{"formula": "Al6Pt2NiRu3 (010) surface", "sg": "Cmmm", "case": "12.8 Å film", "xc": "r2SCAN", "remark": "doubtful", "electronic DOS in a window of about ±0.2 eV centered on the Fermi energy [states/eV per atom]": 0.326}
{"formula": "Al3InO6", "sg": "Cm", "xc": "SevenNet-l3i5 (machine-learned potential)", "formation energy per atom [eV atom⁻¹]": -2.60}